First-principles data

LDA predicts that SiGe (P6<sub>3</sub>mc, #186) (fixed SiSn cell) has a bulk modulus B of 23 GPa. r2SCAN predicts that Fe<sub>6</sub>Co<sub>6</sub>PtNi (P4mm, #99) (under biaxial strain of +1% in the (100) plane, other dimensions fixed) has a total magnetic moment per atom of 2.16 μB per atom.